Simulation summary

When thermally activated ALD of PtSi using Pt(CH2CHCH2)2/SiH4 cycles on PtSi(011) terminated by silicon (cell edges b < a < c) (doses: 10 Pa for 2 s then 100 Pa for 10 s, with 5 s purges) is calculated with a mean-field microkinetic model on rev-vdW-DF2 (worse than guessing on published processes) (remark: this model missed its lab check; growth from the precursor alone may be false; the model has no sink for the precursor's carbon, so any that stays limits growth; saturation is unsure, as dense layers rebuild the surface; self-limited growth, off the film's composition), the net Pt growth per cycle at 100 °C is 0.61 atoms/nm² and the net Si growth per cycle at 100 °C is 0.34 atoms/nm².